Simulation summary

| Formula | Space group | System | Theory | Remark | Magnetization M [Bohr magnetons per atom] |
|---|---|---|---|---|---|
| RuCo2Cu | I-4m2 | (100) face, t_film = 7.0 Å | PBEsol | - | 1.08 |
| IrCo | I41/amd | (001) surface, 3.7 Å film | HSE06 | doubtful | 1.79 |
| Co2NiB | I-4 | - | HSE06 | - | 1.00 |
| MgMnP | P4/nmm | (100) surface, 5.6 Å film | LDA | - | 0.90 |
| Co2Pt2NiAl | C2/m | (010) face, t_film = 3.7 Å | r2SCAN+rVV10 | - | 0.81 |
| Ta2WMn | Fm-3m | (110) face, t_film = 8.8 Å | r2SCAN | - | 0.37 |
| YFeSi | P4/nmm | (100) face, t_film = 12.0 Å | rev-vdW-DF2 | - | 0.21 |
| MnHgTe2 | R-3m | - | r2SCAN | - | 0.81 |
| FeNb2O6 | C2/m | (001) surface, 11.9 Å film | LDA+U | - | 0.44 |
| YFe4As2 | P4_2/mnm | (100) face, t_film = 10.7 Å | r2SCAN | - | 1.59 |
| Ti2V2Mn | I4/mmm | (110) face, t_film = 4.3 Å | r2SCAN+rVV10 | doubtful | 0.41 |
| Ni4ZnO5 | C2/m | - | r2SCAN | not the ground state | 0.80 |
| FeCoPt | I4mm | (110) face, t_film = 7.6 Å | HSEsol | - | 1.91 |
| Pt2Ni5 | I4/mmm | (001) face, t_film = 12.0 Å | r2SCAN | - | 0.64 |
| Rb2RhF6 | P-3m1 | (11-20) face, t_film = 8.8 Å | WC | - | 0.11 |
| AmP | Fm-3m | (110) face, t_film = 10.0 Å | PBEsol+D4 | - | 3.00 |
| Co2ZnAl3 | P4/mmm | - | r2SCAN | - | 0.20 |
| U3Ru2RhSn3 | P-6 | - | PBEsol | - | 0.53 |
| CrIr5 | P4/mmm | (110) face, t_film = 7.6 Å | EV93 | - | 0.24 |
| Rb2Co2NiS4 | Fmmm | (110) face, t_film = 9.8 Å | HSE12s | - | 0.33 |
| AmCl3 | P63/m | - | PBEsol+U | - | 1.50 |
| RhCoHgAl | F-43m | - | r2SCAN | - | 0.34 |
| CaBe2Ge2-type TbIr2Si2 | - | (100) face, t_film = 6.1 Å | HSE06 | - | 1.24 |
| clinopyroxene CoGeO3 | - | (001) face, t_film = 9.9 Å | HSE06 | - | 0.60 |
| Mn6SiGeC2 | I-42m | - | HSE06 | doubtful | 2.37 |
| Cu3TaNbO8 | P1 | - | AM05 | not the ground state | 0.13 |
| MgMnPd6 | I4mm | (100) surface, 7.8 Å film | r2SCAN | - | 0.64 |
| CoNi4Cu | P4/mmm | (101) surface, 7.2 Å film | r2SCAN | - | 0.78 |
| KGdTe2 | R-3m | (10-10) face, t_film = 7.7 Å | PBEsol | - | 1.75 |
| Ni2Fe2Co3 | Cm | - | LDA | - | 1.42 |
| IrRh2CoAl4 | R-3m | (11-20) face, t_film = 4.2 Å | PBEsol | - | 0.08 |
| RuPtNi2 | I-4m2 | (100) face, t_film = 3.6 Å | HSE06 | - | 1.14 |